Computed values

Calculations on the (110) surface of orthorhombic GaAl2P3 (Cmc2_1) (film thickness 7.6 Å) with r2SCAN meta-GGA yield a computed band gap of 2.24 eV.

With HSE06 hybrid DFT, we obtain for the (001) surface of monoclinic ZrTiO4 (C2/m) (film thickness 7.2 Å) an electron affinity (EA) of 2.73 eV.

With r2SCAN+D3(BJ)-ATM, we obtain for Mg4Pt4Zn3In (P-43m) (remark: doubtful) a N(E) within ~0.4 eV of EF of 0.360 states/eV per atom and an enthalpy of mixing ΔH_mix from the F-43m end members MgPtIn and MgPtZn of 22.34 meV atom⁻¹.

Calculations on the (11-20) surface of hexagonal LaNiSb (P6_3/mmc) (film thickness 4.4 Å) with WC yield an electron affinity (EA) of 3.49 eV.

With r2SCAN meta-GGA, we obtain for the (11-20) surface of hexagonal TaMo3C2N2 (P-6m2) (film thickness 4.3 Å) a WF of 4.08 eV.

With r2SCAN+D3(BJ)-ATM, we obtain for a freestanding sheet of triclinic YPSe4 (P-1) (1 ML) an electron affinity (EA) of 4.46 eV.

With r2SCAN+rVV10, we obtain for monoclinic Hf2WTiTe8 (C2/m) a computed band gap of 0.00 eV.

With SCAN+rVV10, we obtain for a neutral P vacancy (8-fold site) in CaRh4P3 (P4/mmm) (32-atom cell, from the pure elements) (remark: doubtful: it includes the strain energy of another functional's geometry) a defect formation energy of 3.38 eV.

Calculations on rhombohedral NaLi2Rh3S6 (R-3) with AM05 yield a cell volume per atom of 16.4 Å3/atom.

With DFT (PBEsol), we obtain for a Cu dopant on an Ag site (CuAg) (6-fold site) in tetragonal Ag5Se4 (I4/m) (1-in-15 replacement) a N(E) within ~0.4 eV of EF of 0.468 states/eV per atom.

Calculations on Nb3PS6 (P21/m) with DFT (PBEsol) yield a ΔHf of -0.83 eV per atom.

Calculations on an Au dopant on a Co site (AuCo) (site 3 of 4) in monoclinic Ta2Nb2RuCo7 (C2/m) (1-in-21 replacement) with DFT (PBEsol) yield a cell parameter a of 8.359 Å, a unit cell dimension b of 4.739 Å, a c lattice constant of 8.219 Å, an avg. dopant–NN distance (6 neighbors) of 2.491 Å and an atomic volume change ΔΩ/Ω0 of 1.743 %.

With DFT (PBEsol), we obtain for W substituting for Ni (site 1 of 2) in La4Ni3O8 (I4/mmm) (1 in 6) (remark: doubtful: differences from other cells or methods may come from unequal k-meshes, smearings or other settings) a largest on-site spin moment of 0.894 μ_B.

With HSE06 hybrid DFT, we obtain for Ti substituting for Hf in cotunnite HfO2 (Pnma) (1 in 16) a substitution energy E_sub of 1.94 eV.

With MS-PBEl, we obtain for tetragonal CaYPt2 (P4/mmm) a computed band gap of 0.00 eV.

With DFT (PBEsol), we obtain for the (11-20) surface of Y2Ga2Se (R-3m) (8.2 Å film) a computed band gap of 0.00 eV.